According to MACE-MPA-0 (machine-learned potential), TiSiC2 (space group R3m) (+1.6% uniaxial strain along [11-20]) has an average volume per atom of 11.8 Å³ per atom.

According to DFT-PBE, IrCoNiSi6 (space group #107) ((001)-plane biaxial strain: +3%) has a perpendicular strain ε_⊥ along the (001) normal of -3.845 %.

According to DFT-PBE, MnCo7 (space group #123) ((001)-plane biaxial strain: -2.4%) has a DOS within ~0.2 eV of E_F of 1.405 states/eV per atom, a spin polarization near E_F of -20.44 % and a maximum local spin moment of 1.709 Bohr magnetons.

At the DFT-PBEsol level, YSc4In3N8 (space group #6) ((001)-plane biaxial strain: +1%) shows a longest In–X distance (X = first-shell neighbor) of 2.428 Å and a perpendicular strain ε_⊥ along the (001) normal of -0.536 %.

According to DFT-PBE, ZrTi9Ge6 (space group Amm2) (-0.8% biaxial strain in the (010) plane) has an average volume per atom of 16.4 Å³ per atom.

At the DFT (r2SCAN) level, In7AlN8 (space group #6) ((001)-plane biaxial strain: +0.5%) shows a strain-induced change in total energy of 0.509 meV atom⁻¹ and a mean in-plane stress (negative in compression) of 1.328 GPa.

At the rSCAN level, TaNbO5 (space group Amm2) (remark: doubtful: it includes the strain energy of another functional's geometry) shows an energy relative to the P2/m ordering of -0.579 meV atom⁻¹.

At the DFT (r2SCAN) level, TaNbP2 (space group Imm2) (Imm2 order with 33% unlike pairs) shows an energy measured from that of the Imm2 ordering with an unlike-pair fraction of 17% of -0.511 meV atom⁻¹.

Measurements on unstrained FeF2 (rutile, P42/mnm) find a = 4.696, c = 3.308 Å (single crystal, 298 K, single-crystal X-ray diffraction) and a density of 4.28 g/cm³. At the DFT (r2SCAN) level, rutile FeF2 ((001)-plane biaxial strain: +1%) shows a lattice parameter a of 4.693 Å, a c-axis lattice parameter of 3.295 Å, a mass density of 4.293 g/cm³, a shortest Fe–neighbor distance in the first coordination shell of 1.986 Å, a longest Fe–X distance (X = first-shell neighbor) of 2.120 Å and a perpendicular strain ε_⊥ along the (001) normal of -1.042 %.

According to optB88-vdW, WMoSeTe3 (space group Pm) has a DOS within ~0.4 eV of E_F of 0.303 states/eV per atom.

At the PET-OMat-S (machine-learned potential) level, Ni3Au5 (space group #99) shows a Hill shear modulus of 26.36 GPa, an aggregate Young's modulus Y (VRH) of 74.74 GPa, a C11 of 166.3 GPa, a C12 of 140.7 GPa, a C13 of 147.0 GPa and a C33 of 162.7 GPa.

According to EAM (force field), Cu2Al3 (space group #164) ((0001)-plane biaxial strain: +1.6%) has a lowest optical phonon frequency at Γ (imaginary shown as negative) of 104.7 1/cm.